First-principles data

compound  case  functional  remark  Fermi contact coupling A<sub>iso</sub> of ¹⁷O [MHz]  ¹⁷O hyperfine principal value (smallest in magnitude) [MHz]  ¹⁷O hyperfine coupling A<sub>yy</sub> (intermediate-magnitude principal value) [MHz]  ¹⁷O hyperfine principal value (largest in magnitude) [MHz]
indium zinc oxide (amorphous, 1 In per 1 Zn)  O atom (neighbours Zn at 2.03 Å (which has 4 O), In at 2.09 Å (5 O), In at 2.23 Å (6 O); 2.93 Å from the defect) at an O vacancy (charge +1; the missing O was bonded to 3 In; nearest metals In at 1.9 Å, In at 2.1 Å, In at 2.7 Å, Zn at 3.0 Å and Zn at 3.3 Å)  r²SCAN  not checked against measurements; a learned potential made the glass; this form is never the stable one in HSE06  -33.2  -20.2  -20.4  -59.1
amorphous InGaZnO4 of low density (5.53 g/cm³)  O atom (neighbours Ga at 1.83 Å (which has 4 O), Zn at 1.99 Å (4 O), In at 2.06 Å (4 O); 2.72 Å from the defect) at an O vacancy (charge +1; the missing O was bonded to 3 In; nearest metals In at 1.9 Å, In at 2.0 Å, In at 2.6 Å, Ga at 2.9 Å and In at 3.1 Å)  LAK on r²SCAN geometries  not checked against measurements; a learned potential made the glass; this form is never the stable one in HSE06  -46.8  -32.3  -32.6  -75.4
non-crystalline In–Ga–Zn oxide with [In]:[Ga]:[Zn] = 5:1:6  O atom (neighbours In at 2.09 Å (which has 6 O), In at 2.14 Å (4 O), In at 2.19 Å (6 O), In at 2.38 Å (6 O); 3.1 Å from the defect) at an O vacancy (charge +1; the missing O was bonded to 4 In; nearest metals In at 1.7 Å, In at 2.2 Å, In at 2.3 Å, In at 2.4 Å and Zn at 3.7 Å)  LAK on r²SCAN geometries  not checked against measurements; a learned potential made the glass; it may ionize in a larger cell; this form is never the stable one in HSE06  -50.5  -43.4  -43.9  -64.2
indium gallium oxide (amorphous, 1 In per 1 Ga)  O atom (neighbours In at 2.17 Å (which has 5 O), In at 2.20 Å (5 O), In at 2.31 Å (7 O), In at 2.33 Å (6 O); 3.06 Å from the defect) at an O vacancy (charge +1; the missing O was bonded to 3 In and 1 Ga; nearest metals In at 2.1 Å, In at 2.2 Å, In at 2.5 Å, Ga at 3.2 Å and Ga at 3.2 Å)  HSE06 on r²SCAN geometries  not checked against measurements; a learned potential made the glass; this form is never the stable one in HSE06  -52.0  -44.7  -45.5  -65.7
gallium zinc oxide (amorphous, 1 Ga per 5 Zn)  O atom (neighbours Zn at 1.91 Å (which has 4 O), Zn at 1.97 Å (4 O), Zn at 1.99 Å (4 O), Zn at 2.00 Å (4 O); 2.66 Å from the defect) at interstitial H (charge 0; as H on metal; nearest metals Zn at 1.8 Å, Zn at 1.8 Å, Zn at 2.6 Å, Zn at 2.7 Å and Zn at 3.1 Å)  r²SCAN  a learned potential made the glass; the structure isn't a minimum in HSE06; this form is never the stable one in HSE06  -15.0  -2.6  -2.8  -39.7
amorphous Ga-Zn oxide (Ga:Zn = 1:1)  O atom (neighbours Ga at 1.88 Å (which has 4 O), Ga at 1.91 Å (4 O), Ga at 1.92 Å (4 O); 2.91 Å from the defect) at an O vacancy (charge +1; the missing O was bonded to 1 Ga and 2 Zn; nearest metals Ga at 1.6 Å, Zn at 1.6 Å, Zn at 2.5 Å, Ga at 3.3 Å and Ga at 3.3 Å)  LAK on r²SCAN geometries  not checked against measurements; a learned potential made the glass; this form is never the stable one in HSE06  -92.0  -80.0  -81.0  -116
amorphous In-Ga-Zn oxide (In:Ga:Zn = 1:3:2)  O atom (neighbours Ga at 1.91 Å (which has 3 O), Ga at 2.00 Å (5 O), Zn at 2.05 Å (4 O), Zn at 2.17 Å (4 O); 3.16 Å from the defect) at an O vacancy (charge +1; the missing O was bonded to 1 In, 1 Ga and 2 Zn; nearest metals Ga at 1.6 Å, Zn at 1.9 Å, Zn at 2.3 Å, In at 2.7 Å and Ga at 3.5 Å)  r²SCAN  not checked against measurements; a learned potential made the glass; this form is never the stable one in HSE06  -42.1  -31.7  -31.8  -62.8
non-crystalline In–Ga–Zn oxide with [In]:[Ga]:[Zn] = 1:3:6  O atom (neighbours Zn at 1.94 Å (which has 4 O), Zn at 2.00 Å (4 O), Zn at 2.02 Å (4 O), Zn at 2.15 Å (5 O); 2.38 Å from the defect) with the most spin in its sphere at interstitial H (charge 0; as H on metal; nearest metals Zn at 1.7 Å, Zn at 1.7 Å, Zn at 2.6 Å, Zn at 3.3 Å and Ga at 3.4 Å)  HSE06 on r²SCAN geometries  a learned potential made the glass; the structure isn't a minimum in HSE06; this form is never the stable one in HSE06  -32.0  33.0  33.0  -162
amorphous In-Zn oxide (In:Zn = 1:3)  O atom (neighbours Zn at 1.94 Å (which has 4 O), Zn at 2.05 Å (4 O), Zn at 2.07 Å (4 O), In at 2.30 Å (5 O); 2.68 Å from the defect) at an O vacancy (charge +1; the missing O was bonded to 2 In and 2 Zn; nearest metals Zn at 1.8 Å, Zn at 2.3 Å, In at 2.4 Å, In at 2.6 Å and Zn at 2.8 Å)  r²SCAN  not checked against measurements; a learned potential made the glass; it may ionize in a larger cell; this form is never the stable one in HSE06  -70.5  -65.1  -65.5  -81.1
non-crystalline In–Ga–Zn oxide with [In]:[Ga]:[Zn] = 1:4:1  O atom (neighbours Ga at 1.85 Å (which has 3 O), Ga at 1.85 Å (4 O), Ga at 1.92 Å (5 O); 2.95 Å from the defect) at an O vacancy (charge +1; the missing O was bonded to 1 In and 2 Ga; nearest metals Ga at 1.7 Å, Ga at 2.2 Å, In at 2.5 Å, Ga at 3.1 Å and Ga at 3.4 Å)  LAK on r²SCAN geometries  not checked against measurements; a learned potential made the glass; this form is never the stable one in HSE06  -71.3  -59.5  -59.7  -94.5
indium gallium oxide (amorphous, 3 In per 1 Ga)  O atom (neighbours Ga at 1.84 Å (which has 3 O), In at 2.21 Å (5 O), In at 2.32 Å (6 O), In at 2.37 Å (5 O); 2.76 Å from the defect) at an O vacancy (charge +1; the missing O was bonded to 3 In and 1 Ga; nearest metals Ga at 1.8 Å, In at 2.3 Å, In at 2.4 Å, In at 3.2 Å and In at 3.7 Å)  LAK on r²SCAN geometries  not checked against measurements; a learned potential made the glass; it may ionize in a larger cell; this form is never the stable one in HSE06  -51.4  -42.5  -42.7  -69.1
amorphous In-Ga oxide (In:Ga = 1:5)  O atom (neighbours Ga at 1.91 Å (which has 4 O), Ga at 1.92 Å (4 O), In at 2.12 Å (5 O); 1.93 Å from the defect) at an O vacancy (charge +1; the missing O was bonded to 1 In and 2 Ga; nearest metals Ga at 1.6 Å, Ga at 1.7 Å, In at 2.6 Å, Ga at 3.3 Å and In at 3.7 Å)  LAK on r²SCAN geometries  not checked against measurements; a learned potential made the glass; this form is never the stable one in HSE06  -81.6  -72.4  -72.5  -100
non-crystalline In–Ga–Zn oxide with [In]:[Ga]:[Zn] = 1:2:1  O atom (neighbours Ga at 1.80 Å (which has 3 O), Zn at 1.94 Å (4 O), In at 2.17 Å (6 O); 2.84 Å from the defect) at an O vacancy (charge +1; the missing O was bonded to 3 Ga; nearest metals Ga at 1.8 Å, Ga at 1.8 Å, Ga at 2.4 Å, Ga at 3.3 Å and Zn at 3.4 Å)  r²SCAN  not checked against measurements; a learned potential made the glass; this form is never the stable one in HSE06  -40.4  -26.4  -26.8  -68.0
amorphous Ga2O3  O atom (neighbours Ga at 1.88 Å (which has 3 O), Ga at 1.90 Å (4 O), Ga at 1.92 Å (5 O); 2.95 Å from the defect) at an O vacancy (charge +1; the missing O was bonded to 4 Ga; nearest metals Ga at 1.8 Å, Ga at 2.2 Å, Ga at 2.2 Å, Ga at 2.3 Å and Ga at 3.4 Å)  LAK on r²SCAN geometries  not checked against measurements; a learned potential made the glass; this form is never the stable one in HSE06  -42.8  -33.2  -33.6  -61.6
non-crystalline In–Ga–Zn oxide with [In]:[Ga]:[Zn] = 2:1:1  O atom (neighbours Zn at 1.97 Å (which has 4 O), In at 2.26 Å (5 O), In at 2.26 Å (4 O), In at 2.27 Å (6 O); 3.41 Å from the defect) at an O vacancy (charge +1; the missing O was bonded to 2 In and 1 Ga; nearest metals In at 1.9 Å, Ga at 2.2 Å, In at 2.2 Å, Zn at 3.8 Å and In at 3.9 Å)  HSE06 on r²SCAN geometries  not checked against measurements; a learned potential made the glass; this form is never the stable one in HSE06  -26.2  -16.6  -16.6  -45.5
amorphous Ga-Zn oxide (Ga:Zn = 5:1)  O atom (neighbours Ga at 1.90 Å (which has 6 O), Ga at 1.93 Å (5 O), Ga at 2.10 Å (6 O), Zn at 2.13 Å (4 O); 2.58 Å from the defect) at interstitial H (charge 0; as H on metal; nearest metals Zn at 1.8 Å, Zn at 2.3 Å, Ga at 2.5 Å, Ga at 2.9 Å and Ga at 3.1 Å)  HSE06 on r²SCAN geometries  a learned potential made the glass; this form is never the stable one in HSE06  -15.4  -4.5  -4.6  -37.3